DFT results

Formula & Symmetry & Method & Result \\
\hline
monoclinic Sc2Ag2AlIn & #6 & r2SCAN & mean separation ⟨d⟩ between aluminum and its 3 closest neighbors 2.671 Å \\
monoclinic La2Fe2Al2C & #12 & r2SCAN & mean separation ⟨d⟩ between aluminum and its 3 closest neighbors 2.396 Å \\
monoclinic La2Fe2AlSiC & #8 & r2SCAN & mean separation ⟨d⟩ between aluminum and its 3 closest neighbors 2.377 Å; mean separation ⟨d⟩ between silicon and its 3 closest neighbors 2.296 Å \\